First-principles data

At the r²SCAN level, the Ti-B pair (Ti on Mo's site and interstitial B) in Mo (Im-3m) (108-site supercell, 2.23 Å apart, sharing 2 host neighbours, B beside 5 Mo) shows a nearest B–Mo separation of 1.98 Å.